F adlayer on the Si-terminated NbSi2(10-12) surface, slab cell with a surface area of 1.53 nm² by optB88-vdW//rev-vdW-DF2 (remark: not checked against measurements; the surface itself rearranges; may be far too high, as forms that rebuild the surface were set aside) → mean formation energy per adsorbate (16.3 per nm², against F2(g)) -3.97 eV, mean formation energy per adsorbate (17.6 per nm², against F2(g)) -3.96 eV, mean formation energy per adsorbate (19.6 per nm², against F2(g)) -3.88 eV
SiH adlayer on the Si-terminated C54 TiSi2(111) surface, slab cell with a surface area of 1.36 nm² by optB88-vdW//rev-vdW-DF2 (remark: not checked against measurements) → mean formation energy per adsorbate (0.7 per nm², against SiH4(g) and H2(g)) 0.01 eV
adlayer of hfac on Ir(111), 1.61 nm² cell, hfac: hexafluoroacetylacetonate by optB88-vdW//rev-vdW-DF2 (remark: not checked against measurements; a forced packing, past saturation) → mean formation energy per adsorbate (3.7 per nm², against H2O(g), CH4(g), HF(g) and H2(g)) 9.36 eV
atomic Pt adlayer on platinum (111), slab cell with a surface area of 1.29 nm² by r²SCAN+rVV10//rev-vdW-DF2 (remark: not checked against measurements) → mean formation energy per adsorbate (0.8 per nm², against Pt(s)) 1.14 eV, mean formation energy per adsorbate (14.8 per nm², against Pt(s)) 0.03 eV, mean formation energy per adsorbate (16.3 per nm², against Pt(s)) -0.02 eV
adlayer of NiCp on Al/Ni-terminated NiAl(110), slab cell with a surface area of 1.64 nm² by rev-vdW-DF2 (remark: not checked against measurements) → mean formation energy per adsorbate (0.6 per nm², against Ni(s), CH4(g) and H2(g)) 4.98 eV, mean formation energy per adsorbate (1.2 per nm², against Ni(s), CH4(g) and H2(g)) 5.00 eV, mean formation energy per adsorbate (1.8 per nm², against Ni(s), CH4(g) and H2(g)) 5.02 eV, mean formation energy per adsorbate (2.4 per nm², against Ni(s), CH4(g) and H2(g)) 5.02 eV, mean formation energy per adsorbate (3.0 per nm², against Ni(s), CH4(g) and H2(g)) 5.15 eV, mean formation energy per adsorbate (3.7 per nm², against Ni(s), CH4(g) and H2(g)) 5.34 eV
cyclopentadienyl (Cp) adlayer on Ni/Si-terminated NiSi(111), slab cell with a surface area of 1.54 nm² by RPBE//rev-vdW-DF2 (remark: not checked against measurements; the surface itself rearranges; lies above a mixture of thinner and denser layers in rev-vdW-DF2) → mean formation energy per adsorbate (3.2 per nm², against CH4(g) and H2(g)) 6.51 eV
an adlayer of NH2 on Ru(10-15), 1.35 nm² cell by r²SCAN+rVV10//rev-vdW-DF2 → mean formation energy per adsorbate (13.3 per nm², against NH3(g) and H2(g)) -0.40 eV, mean formation energy per adsorbate (14.8 per nm², against NH3(g) and H2(g)) -0.24 eV
O adatom layer on the (110) face of tungsten, slab cell with a surface area of 1.14 nm² by r²SCAN+rVV10//rev-vdW-DF2 (remark: the surface itself rearranges; at best metastable in rev-vdW-DF2) → mean formation energy per adsorbate (19.3 per nm², against O2(g)) -3.47 eV
adlayer of acac on Si-terminated CoSi2(111), 1.49 nm² cell, acac: acetylacetonate by rev-vdW-DF2 (remark: not checked against measurements) → mean formation energy per adsorbate (0.7 per nm², against CH4(g), H2O(g) and H2(g)) 4.26 eV, mean formation energy per adsorbate (1.3 per nm², against CH4(g), H2O(g) and H2(g)) 4.27 eV, mean formation energy per adsorbate (2.0 per nm², against CH4(g), H2O(g) and H2(g)) 4.31 eV, mean formation energy per adsorbate (2.7 per nm², against CH4(g), H2O(g) and H2(g)) 4.27 eV, mean formation energy per adsorbate (3.4 per nm², against CH4(g), H2O(g) and H2(g)) 4.51 eV
adlayer of Cp on Si-terminated HfSi(210) (axes b < c < a), slab cell with a surface area of 2.14 nm² by RPBE//rev-vdW-DF2 (remark: not checked against measurements) → mean formation energy per adsorbate (0.5 per nm², against CH4(g) and H2(g)) 5.88 eV, mean formation energy per adsorbate (0.9 per nm², against CH4(g) and H2(g)) 5.88 eV, mean formation energy per adsorbate (1.4 per nm², against CH4(g) and H2(g)) 5.92 eV, mean formation energy per adsorbate (1.9 per nm², against CH4(g) and H2(g)) 5.94 eV, mean formation energy per adsorbate (2.3 per nm², against CH4(g) and H2(g)) 6.11 eV, mean formation energy per adsorbate (2.8 per nm², against CH4(g) and H2(g)) 6.23 eV
atomic tungsten adsorbed as a layer on Si-terminated tetragonal WSi2(112), slab cell with a surface area of 1.24 nm² by optB88-vdW//rev-vdW-DF2 (remark: not checked against measurements; the surface itself rearranges; lies above a mixture of thinner and denser layers in rev-vdW-DF2; may be far too high, as forms that rebuild the surface were set aside) → mean formation energy per adsorbate (9.6 per nm², against W(s)) 0.95 eV
HCOO/Mo(110), slab cell with a surface area of 1.12 nm² by RPBE//rev-vdW-DF2 (remark: at best metastable in rev-vdW-DF2; a forced packing, past saturation) → mean formation energy per adsorbate (12.5 per nm², against H2O(g), CH4(g) and H2(g)) 2.76 eV